| crystal | system | functional | remark | result |
|---|---|---|---|---|
| low quartz (silicon dioxide) | Mg_Si–F_O center, total magnetization (μB): 0 for q = +1, 1 for q = 0 | HSE06 | it has rearranged away from the named sites | mass-weighted atomic displacement between the relaxed +1 and 0 charge states 13.26 amu^½ Å; largest atom displacement on changing charge state, +1/0 1.63 angstrom |
| amorphous HfO₂ with 6.7 F/nm² | ligand transfer F* + SiCl3(CH3) → Cl* + SiFCl2(CH3), which hands Cl to a top Hf atom (originally bonded to 5 F and 1 O), surface area of 1.19 nm² per cell | rev-vdW-DF2//r2SCAN+rVV10 | not checked against measurements; one patch of a glass that a learned potential made; the surface is metastable, as it has a lower form | binding energy of the reactant on the surface before reaction (negative if bound) -0.59 eV; reaction energy from the separated reactants to the separated products -0.21 eV; energy of the adsorbed product state with respect to the separated reactants -0.50 eV; desorption energy of the volatile product 0.29 eV |